Calculated properties

| Crystal | Space group | Case | Theory | Result | observed |
|---|---|---|---|---|---|
| Al4TeSeS2 | P3m1 | - | PBE+D3 | calculated bandgap 0.6 eV | - |
| ordered Cd0.375Zn0.625 | Pmm2 | P = 6 GPa | GGA-PBEsol | maximum first-shell bond length around cadmium 2.909 Å; relative volume change -6.599 % | - |
| HfSn3S3Se5 | P3m1 | - | rev-vdW-DF2 | volume per atom 25 A^3/atom | - |
| Cu2AuAl | Fm-3m | - | EAM (force field) | lowest zone-center optical phonon frequency (negative if imaginary) 145.1 cm-1 | - |
| HfWO5 | Pm | +3% (100) biaxial strain | WC | calculated bandgap 0.0 eV | - |
| potassium hexabromoselenate(IV) | Fm-3m | - | r²SCAN | unit cell dimension a 10.49 Å; calculated density 3.663 g/cm3; average distance from each atom to its closest neighbor 2.830 Å | a = 10.38 Å (K2PtCl6 type (J1_1)) |
| Mo2Ru3 | R-3m | +1% biaxial strain in the (10-10) plane | GGA-PBE | calculated bandgap 0.0 eV | - |
| VFeC | P3m1 | P = 8 GPa | SevenNet-0 (machine-learned potential) | volume per atom 10 A^3/atom | - |